Calculated properties

[r2SCAN+rVV10 with HSE06 band edges] SrTiO3(100) grown on BeSe(110): valence offset (film less substrate) = -1.46 eV, conduction offset (film less substrate) = -1.46 eV
[r2SCAN+rVV10 with HSE06 band edges] AgScO2(0001) grown on Bi2MoO6(100): valence offset (film less substrate) = 1.55 eV, conduction offset (film less substrate) = 2.03 eV
[r2SCAN+rVV10 with HSE06 band edges] SrO(100) grown on GaAs(100): valence offset (film less substrate) = -2.59 eV, conduction offset (film less substrate) = 0.874 eV
[r2SCAN+rVV10 with HSE06 band edges] P21/c SrNb2O6(011) on P21/c Ba2Bi2O5(100): valence offset (film less substrate) = -1.18 eV, conduction offset (film less substrate) = 0.603 eV
[r2SCAN+rVV10 with HSE06 band edges] LiZnP(110) grown on GaAs(110): valence offset (film less substrate) = -0.140 eV, conduction offset (film less substrate) = 0.406 eV
[r2SCAN+rVV10 with HSE06 band edges] BaTe(100) grown on MgTe2(100): valence offset (film less substrate) = -0.133 eV, conduction offset (film less substrate) = 0.169 eV
[r2SCAN+rVV10 with HSE06 band edges] WSe2(0001) grown on LaOF(001): valence offset (film less substrate) = 1.69 eV, conduction offset (film less substrate) = -3.28 eV
[r2SCAN+rVV10 with HSE06 band edges] Pnma Sb2Se3(100) on Pbam PbZrO3(100): valence offset (film less substrate) = 0.675 eV, conduction offset (film less substrate) = -1.52 eV
[r2SCAN+rVV10 with HSE06 band edges] KTaO3(110) grown on tetragonal BaTiO3(110), coincidence cell 2: valence offset (film less substrate) = -0.159 eV, conduction offset (film less substrate) = -0.0133 eV
[r2SCAN+rVV10 with HSE06 band edges] MgAl2C2(10-11) grown on AlP(110): valence offset (film less substrate) = 0.855 eV, conduction offset (film less substrate) = 1.12 eV
[r2SCAN+rVV10 with HSE06 band edges] RuGa2(001) grown on CaCd2Sb2(0001): valence offset (film less substrate) = 0.564 eV, conduction offset (film less substrate) = 0.574 eV
[r2SCAN+rVV10 with HSE06 band edges] KCl(100) grown on CuCrO2(1-102): valence offset (film less substrate) = -2.46 eV, conduction offset (film less substrate) = 0.874 eV
[r2SCAN+rVV10 with HSE06 band edges] RbBr(100) grown on TbN(100) (remark: 4f levels left out): valence offset (film less substrate) = -3.60 eV, conduction offset (film less substrate) = 1.03 eV
[r2SCAN+rVV10 with HSE06 band edges] hexagonal Si3N4(0001) grown on AlP(111)B, coincidence cell 2: valence offset (film less substrate) = -0.636 eV, conduction offset (film less substrate) = 2.89 eV
[r2SCAN+rVV10 with HSE06 band edges] monoclinic BiVO4(010) grown on triclinic HfZrO4(001) [baddeleyite (001)]: valence offset (film less substrate) = 0.611 eV, conduction offset (film less substrate) = -1.62 eV
[r2SCAN+rVV10 with HSE06 band edges] WO3(001) grown on CaSb2O6(10-12): valence offset (film less substrate) = -0.404 eV, conduction offset (film less substrate) = -3.54 eV
[r2SCAN+rVV10 with HSE06 band edges] Fm-3m PbSe(110) on Pnma LaYO3(001): valence offset (film less substrate) = 1.90 eV, conduction offset (film less substrate) = -4.14 eV
[r2SCAN+rVV10 with HSE06 band edges] CdF2(111) grown on SnO2(100): valence offset (film less substrate) = -1.70 eV, conduction offset (film less substrate) = 0.667 eV
[r2SCAN+rVV10 with HSE06 band edges] R-3c InF3(01-12) on Pca21 Bi2MoO6(120): valence offset (film less substrate) = -3.39 eV, conduction offset (film less substrate) = -0.00174 eV
[r2SCAN+rVV10 with HSE06 band edges] NaCl(110) grown on InPO4(112): valence offset (film less substrate) = -0.332 eV, conduction offset (film less substrate) = 1.83 eV
[r2SCAN+rVV10 with HSE06 band edges] rhombohedral MoS2(0001) grown on Ca4As2O(001): valence offset (film less substrate) = -0.758 eV, conduction offset (film less substrate) = -1.21 eV
[r2SCAN+rVV10 with HSE06 band edges] Fm-3m Xe(110) on Pna21 ZnCl2(010): valence offset (film less substrate) = 0.988 eV, conduction offset (film less substrate) = 2.39 eV
[r2SCAN+rVV10 with HSE06 band edges] SrS(100) grown on MgSiAs2(001), coincidence cell 2: valence offset (film less substrate) = -1.50 eV, conduction offset (film less substrate) = 0.159 eV
[r2SCAN+rVV10 with HSE06 band edges] P63/mmc MoSe2(0001) on Fm-3m CaO(100): valence offset (film less substrate) = 0.187 eV, conduction offset (film less substrate) = -3.72 eV